Simulation summary

Within r2SCAN, Ni<sub>2</sub>O<sub>3</sub> (nickelic oxide) (space group R-3c, No. 167) is found to have a max. atomic moment of 0.94 μB, a spontaneous magnetization of 0.52 T, an absolute value of the spin polarization at E<sub>F</sub> of 100 % and an energy gain of the FM state over the most stable alternative spin configuration of 8 meV per magnetic atom.

YZrIrO6 (space group Pca21) was studied in r2SCAN+rVV10, where its max. atomic moment equals 0.55 μB, its spontaneous magnetization equals 0.00 T and its energy gain of the FM state over the most stable alternative spin configuration equals -86 meV per magnetic atom.

Cr<sub>2</sub>NiIn (space group R-3m, No. 166) was studied in r2SCAN, where its max. atomic moment equals 2.75 μB, its spontaneous magnetization equals 0.00 T and its absolute value of the spin polarization at E<sub>F</sub> equals 0.00 %.

Within r2SCAN, Sc<sub>3</sub>B (space group R-3m, No. 166) (remark: the magnetic order is undecided) is found to have a max. atomic moment of 0.43 μB, a spontaneous magnetization of 0.19 T, an absolute value of the spin polarization at E<sub>F</sub> of 8 % and an energy gain of the FM state over the most stable alternative spin configuration of 1 meV per magnetic atom.

Within r2SCAN, Ni<sub>4</sub>Mn<sub>3</sub>Fe<sub>2</sub>Si<sub>3</sub>O<sub>16</sub> (space group R3m, No. 160) is found to have a max. atomic moment of 4.06 μB, a spontaneous magnetization of 0.55 T and an energy gain of the FM state over the most stable alternative spin configuration of -141 meV per magnetic atom.

Within r2SCAN+U+rVV10, MoNBr2 (space group Ama2) (remark: the magnetic order is undecided) is found to have a max. atomic moment of 0.51 μB, a spontaneous magnetization of 0.12 T and an energy gain of the FM state over the most stable alternative spin configuration of 0.0 meV per magnetic atom.

Within r2SCAN+U, YCr<sub>2</sub>Mo<sub>5</sub>O<sub>12</sub> (space group R3, No. 146) is found to have a max. atomic moment of 2.49 μB, a spontaneous magnetization of 0.15 T and an energy gain of the FM state over the most stable alternative spin configuration of -130.1 meV per magnetic atom.

Within r2SCAN, Li<sub>5</sub>NbP<sub>3</sub> (space group Imm2, No. 44) (remark: the magnetic order is undecided) is found to have a max. atomic moment of 0.53 μB, a spontaneous magnetization of 0.07 T, an absolute value of the spin polarization at E<sub>F</sub> of 66 % and an energy gain of the FM state over the most stable alternative spin configuration of 2 meV per magnetic atom.

AgScIr<sub>2</sub>O<sub>6</sub> (space group C2/m, No. 12) was studied in r2SCAN (remark: the magnetic order is undecided), where its max. atomic moment equals 0.09 μB, its spontaneous magnetization equals 0.01 T, its absolute value of the spin polarization at E<sub>F</sub> equals 2 % and its energy gain of the FM state over the most stable alternative spin configuration equals 0.0 meV per magnetic atom.

V<sub>3</sub>FeCo<sub>4</sub> (space group Im-3m, No. 229) was studied in r2SCAN+rVV10, where its max. atomic moment equals 3.12 μB, its spontaneous magnetization equals 1.31 T, its absolute value of the spin polarization at E<sub>F</sub> equals 74 % and its energy gain of the FM state over the most stable alternative spin configuration equals 66 meV per magnetic atom.

Sc3MoO6 (space group R-3) was studied in r2SCAN+U, where its max. atomic moment equals 1.74 μB, its spontaneous magnetization equals 0.00 T and its energy gain of the FM state over the most stable alternative spin configuration equals -2 meV per magnetic atom.

Within r2SCAN, LaVAl<sub>2</sub> (space group P-1, No. 2) (remark: the magnetic order is undecided) is found to have a max. atomic moment of 2.44 μB, a spontaneous magnetization of 0.00 T and an absolute value of the spin polarization at E<sub>F</sub> of 0.00 %.